F at the Σ11 (332)[1-10] symmetric tilt grain boundary in fcc Cu, substituting for Cu 0.3 Å from the boundary plane, one solute atom per 1.20 nm² | r²SCAN (remark: this method missed its lab check) | energy change on moving the solute from a substitutional site in bulk Cu to the segregation site: -0.84 eV
Ru at the coincidence interface of Cu(111) with two sheets of 2H-MoS2, 1 solute per 1.04 nm², 19:12 surface unit cell match, twist angle 6.6°, MoS2 strain -0.2% and -0.2% | rev-vdW-DF2 (remark: not checked against measurements; an idealized interface, with no sites tried inside the MoS2) | segregation energy at the most stable site, relative to a substitutional site in bulk Cu (negative = favorable segregation): -0.29 eV